compound  symmetry  case  method  remark  smallest-magnitude principal value of the ¹⁴N hyperfine tensor [MHz]  ¹⁴N principal hyperfine coupling constant (middle by magnitude) [MHz]  largest-magnitude principal value of the ¹⁴N hyperfine tensor [MHz]  core polarisation term of the ¹⁴N isotropic HFCC [MHz]
beta-trisilicon tetranitride  P6_3/m  substitutional Os on the Si site, charge +1, spin 1/2, about Cs symmetry, nucleus: N with 2 Si at 1.74 to 1.76 Å and 1 Os at 1.84 Å, 1.84 Å from the atom with the most spin  hybrid DFT (HSE06)  -  -0.19  -1.91  -2.82  0.02
disilicon dinitride oxide  Cmc2_1  substitutional C on the N site neighboring substitutional P on the Si site, charge -1, spin 1/2, about C1 symmetry, nucleus: N with 2 Si at 1.68 to 1.70 Å and 1 P at 1.86 Å, 1.86 Å from the atom with the most spin  hybrid DFT (HSE06)  this charge is never the stable one  72.3  72.6  98.9  -7.53
w-aluminium nitride  -  substitutional Ca on the Al site neighboring substitutional Ge on the Al site, charge -1, spin 1/2, about C1 symmetry, nucleus: N with 3 Al at 1.88 to 1.90 Å and 1 Ge at 2.00 Å, 2.0 Å from the atom with the most spin  hybrid DFT (HSE06)  this charge is never the stable one  67.1  67.3  85.9  -5.09
alpha-aluminum(III) oxide  R-3c  substitutional N on the O site neighboring substitutional Zn on the Al site, charge 0, spin 1, about C1 symmetry, nucleus: N with 3 Al at 1.90 to 2.23 Å and 1 Zn at 2.28 Å, part of the defect and with the most spin  hybrid DFT (HSE06)  -  -24.4  31.9  38.1  -39.1